Relaxed structures from a DFT study of the reaction O-H* + Mn(EtCp)2 → O-Mn(EtCp)* + EtCpH (first ligand exchange) on hydroxylated monoclinic HfO2(-111), with 2.3 terminal OH and 2.3 bridging OH per nm²

They can include metastable forms and reference structures, such as a clean host or a free molecule. Learned potentials proposed many of the starting structures, and made any amorphous part.

A slab (C14H30Hf36MnO78, net moment 1 μB), relaxed in r2SCAN+rVV10 with the first 45 atoms held:
159
Lattice="11.8704 0 0 -4.9449 11.0328 0 0 0 30" pbc="T T F"
H 5.751 0.775 6.004
H 0.148 4.439 6
H 6.411 8.122 6.001
O 6.536 0.742 6.556
O 0.933 4.409 6.553
O 7.196 8.091 6.554
H 7.313 2.317 6.789
H 1.708 5.995 6.787
H -3.897 9.674 6.787
O 7.827 3.063 7.194
O 2.221 6.74 7.193
O -3.384 10.418 7.194
O 10.59 0.437 7.717
O 4.985 4.115 7.717
O -0.62 7.793 7.717
O 4.18 0.523 7.891
O -1.425 4.201 7.891
O 4.84 7.878 7.891
O 1.743 1.992 8.309
Hf 9.5 2.307 8.263
O 8.008 5.67 8.308
Hf 3.895 5.984 8.263
O 2.403 9.348 8.307
Hf -1.71 9.662 8.263
Hf 6.26 0.164 8.485
O 8.253 0.694 8.528
Hf 3.756 2.563 8.468
Hf 0.655 3.841 8.484
O 2.648 4.372 8.528
Hf -1.849 6.241 8.467
Hf 6.92 7.519 8.484
O -2.957 8.05 8.527
Hf 4.416 9.918 8.467
Hf 0.508 0.409 8.787
Hf 6.774 4.087 8.787
Hf 1.168 7.764 8.787
O 5.817 2.115 9.188
O 0.213 5.793 9.187
O 6.478 9.47 9.187
O -0.555 2.245 9.378
O 5.71 5.923 9.378
O 0.105 9.6 9.378
O 8.502 3.201 9.729
O 2.897 6.879 9.728
O -2.708 10.556 9.728
O 3.7 2.765 10.434
O -1.906 6.444 10.433
O 4.361 10.128 10.44
O 6.618 0.147 10.793
O 1.009 3.824 10.784
O 7.27 7.512 10.789
O 0.206 0.298 10.941
O 6.469 3.976 10.939
O 0.865 7.655 10.938
Hf 5.495 1.975 11.296
Hf -0.114 5.654 11.294
Hf 6.143 9.339 11.308
Hf -0.266 2.276 11.544
Hf 5.996 5.958 11.547
Hf 0.393 9.634 11.547
O 4.225 0.413 11.612
O -1.381 4.092 11.615
O 4.882 7.769 11.615
O 9.629 1.681 11.684
Hf 8.51 3.495 11.749
O 4.021 5.357 11.676
O -1.588 9.038 11.676
Hf 2.906 7.17 11.752
Hf -2.697 10.85 11.751
Hf 8.37 0.117 12.004
Hf 2.757 3.793 11.983
Hf -2.851 7.474 11.98
O 8.031 5.478 12.343
O 1.776 1.792 12.354
O 2.427 9.146 12.358
O 7.239 1.95 12.507
O 1.629 5.625 12.501
O -3.978 9.308 12.517
O 4.551 3.003 12.846
O -1.054 6.686 12.842
O 5.21 10.35 12.88
O -0.262 2.549 13.568
O 5.983 6.225 13.581
O 0.369 9.892 13.579
O 8.799 3.542 13.91
O 3.2 7.18 13.917
O -2.402 10.881 13.925
O 2.431 3.66 14.082
O -3.179 7.338 14.076
O 3.075 11.012 14.097
Hf 1.473 1.681 14.508
Hf 7.738 5.36 14.498
Hf 2.124 9.03 14.5
O -0.005 5.077 14.733
O 5.591 1.389 14.751
Hf 7.591 1.931 14.808
Hf 4.496 3.207 14.809
Hf 1.987 5.603 14.796
Hf -1.109 6.891 14.804
O 6.256 8.75 14.809
Hf -3.622 9.282 14.791
Hf 5.136 10.572 14.868
O 0.249 0.1 15.021
Hf -1.263 3.479 15.014
O 6.506 3.772 14.994
O 0.903 7.447 15.01
Hf 5.001 7.134 15.062
Hf -0.598 10.82 15.054
O 9.666 1.595 15.345
O 4.059 5.238 15.423
O -1.547 8.921 15.411
O 3.898 8.993 15.539
O 3.258 1.669 15.581
O -2.336 5.346 15.566
O 0.424 2.736 16.091
O 6.717 6.36 16.085
O 1.091 10.064 16.102
H 0.94 3.497 16.479
H 7.241 7.1 16.487
H 1.609 10.821 16.491
O 7.325 1.33 16.726
O 1.701 5.011 16.734
O -3.857 8.654 16.731
H 2.509 4.938 17.248
H -3.013 8.608 17.19
H 6.049 9.906 17.214
H 8.091 1.27 17.308
H 5.349 7.904 17.508
H -0.553 1.523 17.63
H 1.624 0.043 17.728
C 5.4 10.539 17.817
H 4.128 0.333 17.949
H 2.906 8.739 17.909
H 4.164 6.675 18.034
C 10.596 0.891 18.124
C 4.68 7.596 18.318
H -1.351 9.787 18.556
C 2.081 0.327 18.682
H 2.064 1.42 18.712
C 3.708 8.717 18.655
C 4.344 10.07 18.673
C -1.418 10.865 18.717
C 9.684 1.267 19.156
H 5.346 7.362 19.151
H 7.832 8.682 19.247
C 8.899 0.127 19.483
H 9.605 2.243 19.612
H 3.231 8.527 19.62
H 4 0.051 19.677
Mn 6.073 10.783 19.745
C -3.702 10.828 19.806
C -4.21 9.493 19.939
H 8.144 0.081 20.256
C 0.761 0.537 20.919
H 0.93 1.592 21.081
C 6.865 9.433 21.128
H 6.362 8.561 21.519
C 6.886 10.726 21.724
H 6.356 11.024 22.616

A slab (C14H30Hf36MnO78, net moment 1 μB), relaxed in r2SCAN+rVV10 with the first 45 atoms held:
159
Lattice="11.8704 0 0 -4.9449 11.0328 0 0 0 30" pbc="T T F"
H 5.751 0.775 6.004
H 0.148 4.439 6
H 6.411 8.122 6.001
O 6.536 0.742 6.556
O 0.933 4.409 6.553
O 7.196 8.091 6.554
H 7.313 2.317 6.789
H 1.708 5.995 6.787
H -3.897 9.674 6.787
O 7.827 3.063 7.194
O 2.221 6.74 7.193
O -3.384 10.418 7.194
O 10.59 0.437 7.717
O 4.985 4.115 7.717
O -0.62 7.793 7.717
O 4.18 0.523 7.891
O -1.425 4.201 7.891
O 4.84 7.878 7.891
O 1.743 1.992 8.309
Hf 9.5 2.307 8.263
O 8.008 5.67 8.308
Hf 3.895 5.984 8.263
O 2.403 9.348 8.307
Hf -1.71 9.662 8.263
Hf 6.26 0.164 8.485
O 8.253 0.694 8.528
Hf 3.756 2.563 8.468
Hf 0.655 3.841 8.484
O 2.648 4.372 8.528
Hf -1.849 6.241 8.467
Hf 6.92 7.519 8.484
O -2.957 8.05 8.527
Hf 4.416 9.918 8.467
Hf 0.508 0.409 8.787
Hf 6.774 4.087 8.787
Hf 1.168 7.764 8.787
O 5.817 2.115 9.188
O 0.213 5.793 9.187
O 6.478 9.47 9.187
O -0.555 2.245 9.378
O 5.71 5.923 9.378
O 0.105 9.6 9.378
O 8.502 3.201 9.729
O 2.897 6.879 9.728
O -2.708 10.556 9.728
O 3.701 2.765 10.434
O -1.907 6.443 10.433
O 4.361 10.128 10.441
O 6.618 0.148 10.793
O 1.008 3.824 10.783
O 7.27 7.51 10.789
O 0.205 0.298 10.941
O 6.47 3.975 10.939
O 0.864 7.655 10.938
Hf 5.496 1.975 11.297
Hf -0.114 5.653 11.294
Hf 6.143 9.34 11.308
Hf -0.267 2.276 11.543
Hf 5.997 5.956 11.544
Hf 0.393 9.635 11.548
O 4.225 0.414 11.611
O -1.382 4.092 11.617
O 4.882 7.769 11.619
O 9.628 1.682 11.685
O 4.021 5.357 11.675
O -1.587 9.037 11.677
Hf 8.509 3.495 11.752
Hf 2.905 7.17 11.751
Hf -2.696 10.851 11.751
Hf 8.369 0.117 12.006
Hf 2.757 3.794 11.982
Hf -2.851 7.473 11.98
O 8.031 5.475 12.348
O 1.775 1.792 12.354
O 2.427 9.147 12.356
O 7.239 1.949 12.511
O 1.628 5.624 12.499
O -3.975 9.308 12.513
O 4.553 3.004 12.847
O -1.054 6.686 12.842
O 5.209 10.352 12.881
O -0.263 2.55 13.568
O 5.985 6.217 13.576
O 0.371 9.896 13.58
O 8.793 3.544 13.916
O 3.192 7.183 13.91
O -2.4 10.883 13.924
O 2.428 3.663 14.079
O -3.18 7.335 14.075
O 3.077 11.008 14.101
Hf 1.471 1.682 14.508
Hf 7.732 5.362 14.509
Hf 2.124 9.03 14.501
O -0.009 5.076 14.735
O 5.591 1.393 14.761
Hf 7.591 1.928 14.815
Hf 4.495 3.213 14.809
Hf 1.983 5.603 14.798
Hf -1.111 6.891 14.805
O 6.26 8.748 14.785
Hf -3.618 9.282 14.781
Hf 5.14 10.566 14.871
O 0.251 0.096 15.02
Hf -1.265 3.479 15.013
O 6.506 3.773 15.01
Hf 4.999 7.14 15.039
O 0.901 7.447 15.012
Hf -0.597 10.822 15.057
O 9.667 1.591 15.345
O 4.055 5.246 15.419
O -1.544 8.921 15.405
O 3.904 8.984 15.547
O 3.256 1.678 15.572
O -2.342 5.35 15.572
O 0.412 2.727 16.094
O 6.679 6.38 16.103
O 1.095 10.061 16.094
H 0.932 3.485 16.484
H 7.211 7.125 16.492
H 1.614 10.811 16.495
O 7.337 1.311 16.731
O 1.702 4.989 16.728
O -3.849 8.633 16.714
H 2.513 4.932 17.24
H -3.011 8.583 17.183
H 6.22 9.808 17.192
H 8.109 1.231 17.305
H 1.72 0.053 17.609
H 11.144 1.471 17.571
H 2.424 8.428 17.676
H 4.235 0.484 17.766
C 5.533 10.373 17.818
C 10.538 0.751 18.098
H 4.874 7.773 18.055
H -1.176 9.93 18.418
C 2.198 0.418 18.526
H 2.14 1.508 18.479
H 2.579 6.956 18.647
C 2.788 8.027 18.622
C -1.283 11.009 18.551
C 4.609 9.768 18.726
C 4.28 8.308 18.807
C 9.63 1.002 19.178
H 2.207 8.497 19.419
H -3.711 8.758 19.377
H 4.141 0.241 19.496
H 9.42 1.962 19.626
C 4.097 10.791 19.555
Mn 6.248 10.765 19.725
C -3.529 10.97 19.711
H 4.606 7.91 19.773
C -3.932 9.622 19.987
H 3.395 10.649 20.364
C 0.905 0.747 20.76
H 0.995 1.823 20.81
C 7.175 9.623 21.198
H 6.746 8.758 21.683
C -4.759 10.965 21.667
H 11.532 0.277 22.546

A slab (C14H30Hf36MnO78, net moment 1 μB), relaxed in r2SCAN+rVV10 with the first 45 atoms held:
159
Lattice="11.8704 0 0 -4.9449 11.0328 0 0 0 30" pbc="T T F"
H 5.751 0.775 6.004
H 0.148 4.439 6
H 6.411 8.122 6.001
O 6.536 0.742 6.556
O 0.933 4.409 6.553
O 7.196 8.091 6.554
H 7.313 2.317 6.789
H 1.708 5.995 6.787
H -3.897 9.674 6.787
O 7.827 3.063 7.194
O 2.221 6.74 7.193
O -3.384 10.418 7.194
O 10.59 0.437 7.717
O 4.985 4.115 7.717
O -0.62 7.793 7.717
O 4.18 0.523 7.891
O -1.425 4.201 7.891
O 4.84 7.878 7.891
O 1.743 1.992 8.309
Hf 9.5 2.307 8.263
O 8.008 5.67 8.308
Hf 3.895 5.984 8.263
O 2.403 9.348 8.307
Hf -1.71 9.662 8.263
Hf 6.26 0.164 8.485
O 8.253 0.694 8.528
Hf 3.756 2.563 8.468
Hf 0.655 3.841 8.484
O 2.648 4.372 8.528
Hf -1.849 6.241 8.467
Hf 6.92 7.519 8.484
O -2.957 8.05 8.527
Hf 4.416 9.918 8.467
Hf 0.508 0.409 8.787
Hf 6.774 4.087 8.787
Hf 1.168 7.764 8.787
O 5.817 2.115 9.188
O 0.213 5.793 9.187
O 6.478 9.47 9.187
O -0.555 2.245 9.378
O 5.71 5.923 9.378
O 0.105 9.6 9.378
O 8.502 3.201 9.729
O 2.897 6.879 9.728
O -2.708 10.556 9.728
O 3.698 2.766 10.436
O -1.905 6.444 10.435
O 4.359 10.121 10.436
O 6.614 0.148 10.787
O 1.007 3.826 10.787
O 7.272 7.504 10.788
O 0.206 0.3 10.938
O 6.47 3.975 10.939
O 0.866 7.654 10.939
Hf 5.491 1.977 11.298
Hf -0.114 5.655 11.299
Hf 6.149 9.334 11.3
Hf -0.268 2.277 11.546
Hf 5.998 5.953 11.545
Hf 0.394 9.631 11.546
O 4.226 0.413 11.619
O -1.381 4.092 11.621
O 4.886 7.768 11.625
O 9.625 1.683 11.675
O 4.019 5.359 11.674
O -1.583 9.037 11.679
Hf 8.511 3.495 11.752
Hf 2.906 7.171 11.753
Hf -2.697 10.852 11.75
Hf 8.362 0.119 11.99
Hf 2.755 3.797 11.988
Hf -2.848 7.471 11.984
O 1.769 1.795 12.356
O 8.035 5.471 12.353
O 2.433 9.148 12.358
O 7.236 1.949 12.507
O 1.631 5.628 12.505
O -3.969 9.307 12.502
O 4.549 3.008 12.85
O 5.212 10.373 12.849
O -1.054 6.684 12.852
O -0.278 2.536 13.578
O 5.979 6.191 13.576
O 0.387 9.892 13.576
O 8.798 3.525 13.922
O 3.193 7.2 13.925
O -2.408 10.885 13.918
O 2.42 3.657 14.087
O -3.186 7.328 14.08
O 3.087 11.01 14.09
Hf 1.47 1.681 14.511
Hf 7.73 5.354 14.513
Hf 2.131 9.036 14.514
O 5.594 1.391 14.742
O -0.012 5.07 14.746
O 6.244 8.737 14.692
Hf 7.589 1.925 14.807
Hf 4.492 3.211 14.814
Hf 1.982 5.603 14.812
Hf -1.117 6.89 14.818
Hf -3.618 9.275 14.785
Hf 5.156 10.561 14.819
O 0.247 0.087 15.002
Hf -1.263 3.47 15.034
O 6.506 3.767 15.015
Hf 5.005 7.142 15.03
O 0.899 7.452 15.01
Hf -0.599 10.821 15.033
O 9.661 1.573 15.398
O 4.052 5.241 15.408
O -1.552 8.929 15.381
O 3.261 1.662 15.575
O -2.347 5.337 15.573
O 3.924 9.014 15.583
O 0.407 2.705 16.104
O 6.675 6.388 16.097
O 1.08 10.072 16.098
H 0.92 3.446 16.519
H 7.195 7.156 16.473
H 1.594 10.826 16.497
O 7.306 1.328 16.735
O 1.688 5.028 16.742
O 7.909 8.641 16.675
H 8.09 1.277 17.288
H 2.471 4.983 17.296
H 6.224 9.974 17.441
H 10.743 0.66 17.468
H -3.414 8.798 17.455
H -3.02 10.966 17.511
H 0.24 7.711 17.669
H -2.186 7.084 17.782
C 5.961 10.81 18.103
H -0.705 9.117 18.159
H 3.883 10.202 18.197
C 1.594 0.074 18.53
C -0.399 8.113 18.458
C -1.613 7.226 18.705
C 4.691 10.48 18.878
C 0.235 0.065 18.957
H -1.274 6.222 18.993
H 7.33 7.176 18.99
H 0.213 8.202 19.358
H 9.297 0.295 19.478
C 2.424 0.407 19.643
H 3.497 0.532 19.624
H 4.858 9.639 19.554
C 7.922 7.584 19.798
C -2.537 7.723 19.775
Mn -3.498 9.673 20.084
C 0.227 0.37 20.34
C 1.566 0.586 20.772
H 11.221 0.399 20.971
C 7.424 8.085 21.033
C -2.155 8.338 21
H 6.391 8.091 21.349
H -1.146 8.594 21.285
H 1.872 0.839 21.776
C -3.327 8.551 21.79
H -3.359 8.971 22.784

A slab (C14H30Hf36MnO78, net moment 5 μB), relaxed in r2SCAN+rVV10 with the first 45 atoms held:
159
Lattice="11.8704 0 0 -4.9449 11.0328 0 0 0 30" pbc="T T F"
H 5.751 0.775 6.004
H 0.148 4.439 6
H 6.411 8.122 6.001
O 6.536 0.742 6.556
O 0.933 4.409 6.553
O 7.196 8.091 6.554
H 7.313 2.317 6.789
H 1.708 5.995 6.787
H -3.897 9.674 6.787
O 7.827 3.063 7.194
O 2.221 6.74 7.193
O -3.384 10.418 7.194
O 10.59 0.437 7.717
O 4.985 4.115 7.717
O -0.62 7.793 7.717
O 4.18 0.523 7.891
O -1.425 4.201 7.891
O 4.84 7.878 7.891
O 1.743 1.992 8.309
Hf 9.5 2.307 8.263
O 8.008 5.67 8.308
Hf 3.895 5.984 8.263
O 2.403 9.348 8.307
Hf -1.71 9.662 8.263
Hf 6.26 0.164 8.485
O 8.253 0.694 8.528
Hf 3.756 2.563 8.468
Hf 0.655 3.841 8.484
O 2.648 4.372 8.528
Hf -1.849 6.241 8.467
Hf 6.92 7.519 8.484
O -2.957 8.05 8.527
Hf 4.416 9.918 8.467
Hf 0.508 0.409 8.787
Hf 6.774 4.087 8.787
Hf 1.168 7.764 8.787
O 5.817 2.116 9.188
O 0.213 5.793 9.187
O 6.478 9.47 9.187
O -0.556 2.245 9.378
O 5.71 5.923 9.378
O 0.104 9.6 9.378
O 8.502 3.201 9.728
O 2.897 6.879 9.728
O -2.708 10.556 9.728
O 3.695 2.755 10.428
O -1.908 6.453 10.441
O 4.364 10.119 10.435
O 6.608 0.139 10.789
O 1.004 3.825 10.786
O 7.285 7.511 10.799
O 0.207 0.289 10.941
O 6.475 3.981 10.937
O 0.862 7.663 10.943
Hf 5.493 1.97 11.287
Hf -0.125 5.665 11.31
Hf 6.158 9.331 11.295
Hf -0.268 2.273 11.533
Hf 5.999 5.962 11.536
O 4.223 0.411 11.628
O -1.383 4.086 11.613
O 4.885 7.773 11.602
Hf 0.385 9.636 11.595
O 9.625 1.671 11.664
Hf 8.511 3.483 11.748
O 4.023 5.369 11.669
Hf 2.902 7.185 11.745
O -1.592 9.032 11.687
Hf -2.69 10.841 11.756
Hf 8.357 0.114 11.98
Hf 2.757 3.81 11.959
Hf -2.833 7.462 12.017
O 1.777 1.781 12.348
O 8.041 5.468 12.36
O 2.422 9.159 12.357
O 7.227 1.938 12.494
O 1.632 5.645 12.488
O -3.975 9.306 12.547
O 4.565 3.022 12.817
O -1.06 6.668 12.879
O 5.213 10.341 12.854
O -0.285 2.518 13.557
O 5.997 6.252 13.565
O 0.347 9.876 13.636
O 8.795 3.473 13.892
O 3.21 7.205 13.906
O 2.422 3.691 14.028
O -2.385 10.86 13.968
O -3.165 7.348 14.136
O 3.092 11.02 14.078
Hf 1.469 1.687 14.479
Hf 7.734 5.336 14.481
Hf 2.107 9.037 14.503
O 0.001 5.047 14.748
O 5.596 1.404 14.781
Hf 7.591 1.915 14.805
Hf 4.502 3.252 14.766
Hf 1.993 5.604 14.78
O 6.281 8.76 14.835
Hf -3.608 9.299 14.799
Hf 5.148 10.568 14.809
Hf -1.103 6.854 14.897
O 0.247 0.091 15.011
Hf -1.265 3.441 15.02
O 6.517 3.775 14.984
Hf 5 7.151 15.028
O 0.916 7.431 15.007
Hf -0.609 10.887 15.188
O 9.669 1.555 15.418
O 4.076 5.265 15.39
O 3.261 1.765 15.457
O 9.505 5.257 15.493
O -1.541 8.898 15.516
O 3.928 9.016 15.564
O 0.426 2.703 16.075
O 6.689 6.36 16.102
O 1.165 10.063 16.083
H 0.948 3.458 16.468
H 7.236 7.06 16.514
H 1.669 10.797 16.514
O 1.753 4.938 16.689
O 7.324 1.367 16.751
O -3.73 8.747 16.837
H -0.414 5.782 16.922
H 2.531 4.885 17.249
H 1.896 1.239 17.312
H 8.114 1.356 17.298
H 4.62 1.014 17.356
H 7.474 9.156 17.397
C -0.885 6.434 17.652
Mn -1.746 8.635 17.702
C 3.896 0.3 17.753
H 8.835 5.783 17.751
C 2.496 0.571 17.907
C -2.187 6.242 18.234
H 1.384 9.896 18.488
H 0.988 7.24 18.559
C -0.064 7.02 18.668
C -0.66 10.453 18.827
C -2.925 10.855 18.973
H 6.327 1.272 19.205
C 0.742 10.229 19.308
H -3.952 10.814 19.313
C -2.17 6.744 19.539
C -1.834 10.149 19.549
C -0.844 7.194 19.809
C 6.272 0.465 19.937
H 7.646 6.437 19.962
H 0.742 9.427 20.049
H 7.28 0.28 20.317
C 8.542 6.782 20.486
H -1.868 9.561 20.454
H -0.517 7.642 20.737
H 5.652 0.803 20.77
H 8.339 7.813 20.8
H 8.942 4.882 21.453
C 8.772 5.923 21.731
H -2.221 6.265 22.282
H 7.913 5.964 22.403

A slab (H12Hf36O78), relaxed in r2SCAN+rVV10 with the first 45 atoms held:
126
Lattice="11.8704 0 0 -4.9449 11.0328 0 0 0 30" pbc="T T F"
H 5.751 0.775 6.004
H 0.148 4.439 6
H 6.411 8.122 6.001
O 6.536 0.742 6.556
O 0.933 4.409 6.553
O 7.196 8.091 6.554
H 7.313 2.317 6.789
H 1.708 5.995 6.787
H -3.897 9.674 6.787
O 7.827 3.063 7.194
O 2.221 6.74 7.193
O -3.384 10.418 7.194
O 10.59 0.437 7.717
O 4.985 4.115 7.717
O -0.62 7.793 7.717
O 4.18 0.523 7.891
O -1.425 4.201 7.891
O 4.84 7.878 7.891
O 1.743 1.992 8.309
Hf 9.5 2.307 8.263
O 8.008 5.67 8.308
Hf 3.895 5.984 8.263
O 2.403 9.348 8.307
Hf -1.71 9.662 8.263
Hf 6.26 0.164 8.485
O 8.253 0.694 8.528
Hf 3.756 2.563 8.468
Hf 0.655 3.841 8.484
O 2.648 4.372 8.528
Hf -1.849 6.241 8.467
Hf 6.92 7.519 8.484
O -2.957 8.05 8.527
Hf 4.416 9.918 8.467
Hf 0.508 0.409 8.787
Hf 6.774 4.087 8.787
Hf 1.168 7.764 8.787
O 5.817 2.116 9.188
O 0.213 5.793 9.187
O 6.478 9.47 9.187
O -0.556 2.245 9.378
O 5.71 5.923 9.378
O 0.104 9.6 9.378
O 8.502 3.201 9.728
O 2.897 6.879 9.728
O -2.708 10.556 9.728
O 3.703 2.775 10.434
O -1.905 6.462 10.437
O 4.363 10.13 10.432
O 6.617 0.145 10.788
O 1.011 3.83 10.784
O 7.279 7.5 10.787
O 0.203 0.301 10.943
O 6.476 3.981 10.94
O 0.864 7.656 10.939
Hf 5.493 1.976 11.295
Hf -0.118 5.659 11.294
Hf 6.157 9.328 11.292
Hf -0.262 2.281 11.545
Hf 6 5.959 11.543
O 4.224 0.414 11.606
O -1.386 4.092 11.589
O 4.883 7.764 11.591
Hf 0.39 9.634 11.552
O 9.635 1.673 11.705
Hf 8.515 3.492 11.749
O 4.027 5.362 11.69
O -1.582 9.038 11.691
Hf 2.906 7.173 11.751
Hf -2.702 10.849 11.754
Hf 8.361 0.11 11.988
Hf 2.757 3.802 11.984
Hf -2.854 7.484 12.007
O 1.779 1.8 12.351
O 8.043 5.473 12.357
O 2.428 9.145 12.36
O 7.238 1.951 12.503
O 1.63 5.633 12.504
O -3.975 9.305 12.496
O 4.56 3.008 12.845
O -1.067 6.672 12.854
O 5.181 10.289 12.856
O -0.253 2.609 13.559
O 6.022 6.279 13.575
O 0.393 9.918 13.582
O 8.806 3.533 13.918
O 3.221 7.195 13.921
O -2.379 10.886 13.923
O 2.447 3.676 14.082
O -3.192 7.347 14.131
O 3.089 11.02 14.088
Hf 1.481 1.698 14.5
Hf 7.767 5.365 14.491
Hf 2.133 9.039 14.513
O 0.204 0.143 14.787
O 5.605 1.396 14.754
Hf 7.6 1.929 14.804
Hf 4.504 3.21 14.806
O 0.01 5.073 14.771
Hf 1.998 5.607 14.818
Hf -1.101 6.885 14.817
Hf 5.16 10.571 14.81
O 6.306 8.754 14.915
Hf -3.584 9.345 14.855
Hf -1.246 3.472 15.039
O 6.522 3.781 15.024
Hf 5.009 7.162 15.036
O 0.922 7.449 14.997
Hf -0.594 10.825 15.058
O 9.674 1.57 15.395
O 4.08 5.256 15.436
O -1.497 8.877 15.364
O 3.277 1.68 15.564
O -2.335 5.324 15.579
O 3.917 9.014 15.567
O 0.424 2.698 16.096
O 6.643 6.302 16.136
O 1.089 10.069 16.11
H 0.941 3.438 16.51
H 1.606 10.816 16.511
O 7.324 1.359 16.74
O 1.718 5.003 16.742
H 6.402 5.588 16.736
O -3.597 9.759 16.792
H 8.119 1.306 17.276
H 2.507 4.96 17.287
H -2.939 9.367 17.37

A slab (C7H20Hf36MnO78, net moment 1 μB), relaxed in r2SCAN+rVV10 with the first 45 atoms held:
142
Lattice="11.8704 0 0 -4.9449 11.0328 0 0 0 30" pbc="T T F"
H 5.751 0.775 6.004
H 0.148 4.439 6
H 6.411 8.122 6.001
O 6.536 0.742 6.556
O 0.933 4.409 6.553
O 7.196 8.091 6.554
H 7.313 2.317 6.789
H 1.708 5.995 6.787
H -3.897 9.674 6.787
O 7.827 3.063 7.194
O 2.221 6.74 7.193
O -3.384 10.418 7.194
O 10.59 0.437 7.717
O 4.985 4.115 7.717
O -0.62 7.793 7.717
O 4.18 0.523 7.891
O -1.425 4.201 7.891
O 4.84 7.878 7.891
O 1.743 1.992 8.309
Hf 9.5 2.307 8.263
O 8.008 5.67 8.308
Hf 3.895 5.984 8.263
O 2.403 9.348 8.307
Hf -1.71 9.662 8.263
Hf 6.26 0.164 8.485
O 8.253 0.694 8.528
Hf 3.756 2.563 8.468
Hf 0.655 3.841 8.484
O 2.648 4.372 8.528
Hf -1.849 6.241 8.467
Hf 6.92 7.519 8.484
O -2.957 8.05 8.527
Hf 4.416 9.918 8.467
Hf 0.508 0.409 8.787
Hf 6.774 4.087 8.787
Hf 1.168 7.764 8.787
O 5.817 2.115 9.188
O 0.213 5.793 9.187
O 6.478 9.47 9.187
O -0.555 2.245 9.378
O 5.71 5.923 9.378
O 0.105 9.6 9.378
O 8.502 3.201 9.729
O 2.897 6.879 9.728
O -2.708 10.556 9.728
O 3.697 2.766 10.434
O -1.907 6.449 10.44
O 4.359 10.117 10.433
O 6.611 0.145 10.782
O 1.007 3.827 10.792
O 7.279 7.498 10.795
O 0.207 0.298 10.939
O 6.473 3.981 10.938
O 0.867 7.655 10.941
Hf 5.489 1.977 11.293
Hf -0.128 5.665 11.316
Hf 6.157 9.326 11.295
Hf -0.265 2.277 11.541
Hf 6.001 5.959 11.545
Hf 0.392 9.631 11.548
O 4.226 0.415 11.627
O -1.382 4.087 11.617
O 4.884 7.769 11.616
O 9.626 1.679 11.67
Hf 8.512 3.494 11.748
O 4.019 5.362 11.674
Hf 2.906 7.172 11.749
O -1.58 9.036 11.681
Hf -2.699 10.844 11.753
Hf 8.362 0.119 11.975
Hf 2.753 3.8 11.981
Hf -2.828 7.467 12.019
O 1.776 1.79 12.357
O 8.036 5.471 12.368
O 2.427 9.15 12.358
O 7.232 1.946 12.493
O 1.631 5.631 12.514
O -3.97 9.301 12.5
O 4.554 3.019 12.841
O 5.207 10.36 12.842
O -1.059 6.667 12.881
O -0.272 2.532 13.571
O 5.984 6.221 13.579
O 0.368 9.884 13.582
O 8.798 3.492 13.898
O 3.202 7.205 13.92
O -2.402 10.876 13.937
O 2.428 3.663 14.08
O -3.155 7.34 14.126
O 3.084 11.02 14.077
Hf 1.474 1.68 14.508
Hf 7.739 5.353 14.504
Hf 2.122 9.037 14.501
O 5.601 1.418 14.718
O 6.238 8.757 14.736
Hf 7.594 1.934 14.79
Hf 4.496 3.232 14.801
O 0.001 5.054 14.79
Hf 1.992 5.604 14.801
Hf -3.656 9.298 14.816
Hf 5.137 10.57 14.804
Hf -1.103 6.834 14.924
O 0.223 0.107 14.993
Hf -1.266 3.437 15.036
O 6.51 3.784 15.007
Hf 5.004 7.149 15.036
O 0.915 7.444 15.026
Hf -0.582 10.876 15.033
O 9.656 1.563 15.417
O 4.065 5.255 15.41
O -1.485 8.976 15.488
O 3.273 1.687 15.569
O 9.51 5.238 15.555
O 3.911 9.023 15.578
O 0.423 2.696 16.1
O 6.699 6.411 16.103
O 1.1 10.118 16.069
H 0.944 3.441 16.498
H 7.229 7.151 16.491
H 1.622 10.864 16.474
O 7.294 1.357 16.725
O 1.737 4.988 16.733
O -3.726 8.732 16.696
Mn -2.05 8.268 17.218
H 8.077 1.316 17.279
H 2.538 4.942 17.261
H -0.34 5.841 17.399
H 1.489 8.116 17.371
C -0.898 6.634 17.888
H 8.886 5.825 18.102
C -2.254 6.574 18.371
C 1.182 8.103 18.417
C -0.272 7.771 18.504
H 1.011 10.248 18.7
H 1.725 7.267 18.877
H 2.636 9.612 18.938
C 1.577 9.404 19.098
C -2.466 7.703 19.202
C -1.253 8.445 19.26
H -3.403 7.996 19.65
H -1.107 9.372 19.794
H 1.404 9.358 20.176
